With PBE+rVV10L, we obtain for In2YN3 (Immm, No. 71) a computed electronic band gap of 0.5 eV. Calculations on AlSb (F-43m) with PBE+D3(BJ) yield a computed electronic band gap of 1.3 eV. In experiments on AlSb (F-43m), the band gap is 1.58 eV (zincblende, 300 K).